HISS predicts that an O vacancy with added H and F near the interface of amorphous Al2O3 on amorphous SiO2 (1.2 Å into the amorphous Al2O3 from interface 1) (remark: one site in one model; a nearby site is lower; a lower state of another sort isn't counted; includes a wider rearrangement of the stack; a lower structure may be missing; not checked against measurements) has a passivation reaction energy (negative if exothermic) exchanging atoms with H2 molecules and F2 molecules, Fermi level at mid-gap of amorphous Al2O3 of -5.59 eV and a passivation energy ΔE_pass with HF as reactant (negative = exothermic), E_F at midgap of amorphous Al2O3 of -2.55 eV.